First-principles data

Formula	Symmetry	System	Functional	Remark	Result
ordered crystalline InGaZnO₄	-	interstitial Na diffusion, singly positive	DFT-HSE06	-	migration barrier (along [0 1 0]) 0.73 eV
hexagonal La₂O₃	-	migration of the Cl_{O}–V_{O} pair, singly positive	DFT-r2SCAN	If the spin changes on the way, to 2 unpaired electrons, the barrier in r2SCAN could be as low as 2.40 eV; If the spin changes on the way, to 2 unpaired electrons, the barrier in HSE06 could be as low as 2.57 eV	migration barrier (within the (0 0 1) plane) 2.62 eV; top of the highest hop in which the guest moves 2.04 eV; upper bound on the migration barrier (in all three dimensions) 2.88 eV
wurtzite GaN	-	interstitial F diffusion, singly negative	DFT-r2SCAN	-	migration barrier (along [0 0 1]) 2.03 eV; upper bound on the migration barrier (in all three dimensions) 2.16 eV
monoclinic HfO₂	-	migration of the N_{O}–V_{O} pair, singly positive	RPA+ on HSE06's orbitals	this method missed its lab check	migration barrier (along [1 -1 0]) 2.39 eV
KZnP (potassium zinc phosphide)	P6₃/mmc	migration of the K vacancy, ion charge: 1, path: the easiest	HSE06 on a learned potential's paths	-	migration barrier 0.68 eV
bixbyite Y₂O₃	-	migration of the Al_{Y}–V_{Y} pair, triply negative	DFT-HSE06	this method missed its lab check	migration barrier (in all three dimensions) 2.12 eV
zinc-blende GaP	-	interstitial Zn diffusion, doubly positive	DFT-HSE06	-	migration barrier (in all three dimensions) 0.66 eV
BiSb₃Te₆	R-3m	interstitial Te diffusion, path: the easiest	r2SCAN+rVV10 on a learned potential's paths	-	migration barrier 0.19 eV
β-Si₃N₄	-	interstitial In diffusion, singly positive	RPA+ on HSE06's orbitals	this method missed its lab check	migration barrier (along [0 0 1]) 0.04 eV
zinc-blende GaSb	-	interstitial La diffusion, triply positive	DFT-r2SCAN	-	migration barrier (in all three dimensions) 1.85 eV
GeO2	P3121	F migration by the vacancy mechanism, α-quartz, on O's site, paired with a vacancy of O, charge +1	DFT-r2SCAN	-	migration barrier (in all three dimensions) 3.37 eV; top of the highest hop in which the guest moves 2.40 eV
4H-SiC	-	interstitial B diffusion, singly positive	CCSD(T) embedded in RPA+	this method missed its lab check	migration barrier (within the (0 0 1) plane) 1.02 eV